First-principles data

LDA run on bilayer of α-In2Se3-type In2S3 (fourfold side up) on α-In2Se3-type In2S3 (fourfold side down) sliding from AbBcA BaCcB to AbBcA CbAaC stacking, biaxially strained by +2%, stacking written from the bottom layer up, anion sites capitalized (remark: not checked against measurements; a change to the β form may be easier than sliding) finished: energy barrier to lateral sliding of the layers = 27.35 meV per unit cell, sliding energy barrier per unit area = 2.075 meV/Å²
r2SCAN+rVV10 run on In2Te3 bilayer (α-In2Se3 type) with the upper layer fourfold side down on the lower layer fourfold side up, sliding from AcBbA BcCaB to AcBbA CaAbC, stacking listed bottom to top, anions in uppercase (remark: not checked against measurements; a layer's own planes slip at some shifts, so it may keep its form only by symmetry; a change to the β form may be easier than sliding) finished: energy barrier to lateral sliding of the layers = 23.31 meV per unit cell, sliding energy barrier per unit area = 1.439 meV/Å²
LDA run on bilayer of α-In2Se3-type Al2Se3 (fourfold side up) on α-In2Se3-type Al2Se3 (fourfold side down) sliding from AbBcA BaCcB to AbBcA CbAaC stacking, stacking listed bottom to top, anions in uppercase (remark: not checked against measurements; a change to the β form may be easier than sliding) finished: energy barrier to lateral sliding of the layers = 14.10 meV per unit cell, sliding energy barrier per unit area = 1.182 meV/Å²